Simulation summary

Compound, Space group, System, Functional, Remark, Top optical phonon [cm-1]
molybdenum monocarbide (MoC), #216, constrained to the TaC lattice, PBE, without LO-TO splitting, 478
Sc5In2N7 (scandium indium nitride), #166, -, PET-OMat-S (machine-learned potential), without LO-TO splitting, 618